First-principles data

HSE gives InAl2GaBAs5 (Cm) (+3% biaxial strain in the (001) plane, other dimensions held) an average nearest-neighbour interatomic distance of 2.370 Å, a smallest first-neighbour distance of aluminum of 2.462 Å and a largest Al–ligand distance in the first coordination shell of 2.552 Å.
r²SCAN predicts that NbB4 (Immm, #71) (on the lattice of CrB4) has an average nearest-neighbour interatomic distance of 1.759 Å and a mean Nb-site bond distance (CN = 12) of 2.178 Å.